Computed values

- orthorhombic K$_2$TaVO$_6$ (potassium tantalum vanadium oxide) in Amm2, -2.25% biaxial strain in the (001) plane: DFT (PBEsol) conduction-band effective mass 0.73 m_0
- orthorhombic SiCN$_2$H$_5$BrCl$_2$ in Pmm2, at 2 GPa: rev-vdW-DF2 conduction-band effective mass 0.28 m_0